Computed values

Crystal & Functional & Remark & Result \\
\hline
amorphous W74N21Al5 & DFT-r2SCAN & a learned potential made the glass; this method failed its lab check & κ_total(100 K) 1.72 W/m-K; κ_total(150 K) 2.43 W/m-K; κ_total(200 K) 3.12 W/m-K; κ_total(250 K) 3.79 W/m-K; κ_total(400 K) 5.85 W/m-K; κ_total(500 K) 7.26 W/m-K \\
amorphous Zr-B-Si-P (20 at.% B, 15 at.% Si and 14 at.% P, balance Zr) & DFT-r2SCAN & a learned potential made the glass; this method failed its lab check & κ_total(600 K) 7.11 W/m-K \\
W-Ni-P-Ta glass (25 at.% Ni, 25 at.% P and 20 at.% Ta, balance W) & DFT-r2SCAN & a learned potential made the glass; this method failed its lab check & κ_total(100 K) 1.64 W/m-K; κ_total(150 K) 2.31 W/m-K; κ_total(200 K) 2.95 W/m-K; κ_total(250 K) 3.58 W/m-K; κ_total(400 K) 5.46 W/m-K; κ_total(500 K) 6.74 W/m-K \\
Ta-Ti-Si glass (36 at.% Ti and 24 at.% Si, balance Ta) & DFT-r2SCAN & a learned potential made the glass; this method failed its lab check & κ_total(600 K) 8.09 W/m-K \\
Cu-Si glass (34 at.% Si, balance Cu) & DFT-r2SCAN & a learned potential made the glass; some cells are partly ordered; this method failed its lab check & κ_total(100 K) 2.60 W/m-K; κ_total(150 K) 3.70 W/m-K; κ_total(200 K) 4.71 W/m-K; κ_total(250 K) 5.68 W/m-K; κ_total(400 K) 8.42 W/m-K; κ_total(500 K) 10.2 W/m-K \\
Zr-P glass (22 at.% P, balance Zr) & DFT-r2SCAN & a learned potential made the glass; this method failed its lab check & κ_total(600 K) 8.57 W/m-K \\
amorphous W75Hf11Ni8Si6 & DFT-r2SCAN & a learned potential made the glass; some cells are partly ordered; this method failed its lab check & κ_total(100 K) 1.98 W/m-K; κ_total(150 K) 2.82 W/m-K; κ_total(200 K) 3.63 W/m-K; κ_total(250 K) 4.44 W/m-K; κ_total(400 K) 6.90 W/m-K; κ_total(500 K) 8.55 W/m-K \\
amorphous Zr5TaN4 & DFT-r2SCAN & a learned potential made the glass; some cells are partly ordered; this method failed its lab check & κ_total(100 K) 1.23 W/m-K; κ_total(150 K) 1.73 W/m-K; κ_total(200 K) 2.20 W/m-K; κ_total(250 K) 2.65 W/m-K; κ_total(400 K) 4.01 W/m-K; κ_total(500 K) 4.93 W/m-K \\
amorphous Cu43B30Ni16Zr11 & DFT-r2SCAN & a learned potential made the glass; this method failed its lab check & κ_total(100 K) 1.93 W/m-K; κ_total(150 K) 2.74 W/m-K; κ_total(200 K) 3.51 W/m-K; κ_total(250 K) 4.27 W/m-K; κ_total(400 K) 6.53 W/m-K; κ_total(500 K) 8.02 W/m-K \\
amorphous W-N (33 at.% N, balance W) & DFT-r2SCAN & a learned potential made the glass; this method failed its lab check & κ_total(100 K) 1.62 W/m-K; κ_total(150 K) 2.28 W/m-K; κ_total(200 K) 2.90 W/m-K; κ_total(250 K) 3.50 W/m-K; κ_total(400 K) 5.29 W/m-K; κ_total(500 K) 6.48 W/m-K \\
amorphous Mo70B30 & DFT-r2SCAN & a learned potential made the glass; this method failed its lab check & κ_total(100 K) 2.32 W/m-K; κ_total(150 K) 3.32 W/m-K; κ_total(200 K) 4.25 W/m-K; κ_total(250 K) 5.16 W/m-K; κ_total(400 K) 7.87 W/m-K; κ_total(500 K) 9.71 W/m-K \\
W-Si glass (21 at.% Si, balance W) & DFT-r2SCAN & a learned potential made the glass; some cells are partly ordered; this method failed its lab check & κ_total(600 K) 9.72 W/m-K \\
W-Nb glass (36 at.% Nb, balance W) & DFT-r2SCAN & a learned potential made the glass; some cells are partly ordered; this method failed its lab check & κ_total(600 K) 12.7 W/m-K \\
W4Ni3BP2 glass & DFT-r2SCAN & a learned potential made the glass; this method failed its lab check & κ_total(600 K) 8.22 W/m-K \\
Zr-P-Cu glass (18 at.% P and 14 at.% Cu, balance Zr) & DFT-r2SCAN & a learned potential made the glass; this method failed its lab check & κ_total(100 K) 1.81 W/m-K; κ_total(150 K) 2.56 W/m-K; κ_total(200 K) 3.27 W/m-K; κ_total(250 K) 3.96 W/m-K; κ_total(400 K) 6.00 W/m-K; κ_total(500 K) 7.35 W/m-K \\
Ni-Zr-Ti glass (19 at.% Zr and 17 at.% Ti, balance Ni) & DFT-r2SCAN & a learned potential made the glass; some cells are partly ordered; this method failed its lab check & κ_total(100 K) 1.99 W/m-K; κ_total(150 K) 2.82 W/m-K; κ_total(200 K) 3.60 W/m-K; κ_total(250 K) 4.35 W/m-K; κ_total(400 K) 6.53 W/m-K; κ_total(500 K) 7.96 W/m-K \\
Ni-Zn glass (35 at.% Zn, balance Ni) & DFT-r2SCAN & a learned potential made the glass; some cells are partly ordered; this method failed its lab check & κ_total(600 K) 18.0 W/m-K \\
amorphous B-Mo-W-Ti (31 at.% Mo, 19 at.% W and 10 at.% Ti, balance B) & DFT-r2SCAN & a learned potential made the glass; this method failed its lab check & κ_total(600 K) 9.20 W/m-K \\
amorphous Ni-N-Si-W (22 at.% N, 9 at.% Si and 9 at.% W, balance Ni) & DFT-r2SCAN & a learned potential made the glass; this method failed its lab check & κ_total(100 K) 1.76 W/m-K; κ_total(150 K) 2.50 W/m-K; κ_total(200 K) 3.20 W/m-K; κ_total(250 K) 3.88 W/m-K; κ_total(400 K) 5.88 W/m-K; κ_total(500 K) 7.20 W/m-K \\
amorphous Ni5WB4 & DFT-r2SCAN & a learned potential made the glass; this method failed its lab check & κ_total(600 K) 8.98 W/m-K \\
Cu-La-Ti glass (23 at.% La and 13 at.% Ti, balance Cu) & DFT-r2SCAN & a learned potential made the glass; this method failed its lab check & κ_total(100 K) 1.89 W/m-K; κ_total(150 K) 2.69 W/m-K; κ_total(200 K) 3.47 W/m-K; κ_total(250 K) 4.25 W/m-K; κ_total(400 K) 6.57 W/m-K; κ_total(500 K) 8.13 W/m-K \\
amorphous W52Zr48 & DFT-r2SCAN & a learned potential made the glass; this method failed its lab check & κ_total(100 K) 2.04 W/m-K; κ_total(150 K) 2.91 W/m-K; κ_total(200 K) 3.75 W/m-K; κ_total(250 K) 4.58 W/m-K; κ_total(400 K) 7.09 W/m-K; κ_total(500 K) 8.80 W/m-K \\
Ti-P-Ta-Zr glass (24 at.% P, 15 at.% Ta and 15 at.% Zr, balance Ti) & DFT-r2SCAN & a learned potential made the glass; this method failed its lab check & κ_total(600 K) 8.12 W/m-K \\
amorphous Ni-N-Si (31 at.% N and 14 at.% Si, balance Ni) & DFT-r2SCAN & a learned potential made the glass; this method failed its lab check & κ_total(100 K) 1.33 W/m-K; κ_total(150 K) 1.89 W/m-K; κ_total(200 K) 2.41 W/m-K; κ_total(250 K) 2.91 W/m-K; κ_total(400 K) 4.38 W/m-K; κ_total(500 K) 5.38 W/m-K \\